a mean-field microkinetic model on RPBE//rev-vdW-DF2 (worse than guessing on published processes) predicts that the Ir(CH2CHCH2)(CO)3/HCOOH thermal ALD process for Ir on Ir(211) (doses: 10 Pa for 2 s then 100 Pa for 10 s, with 5 s purges) (remark: this model missed its lab check; every site acts as a step edge in the model; the precursor already loosens a ligand as it lands; the model has no sink for the precursor's carbon, so any that stays limits growth; self-limited growth, with solid C favoured; not yet steady; growth that counts as self-limited may still rise with the dose) has a net growth per cycle (GPC) of Ir at 100 °C of 3.1 atoms/nm².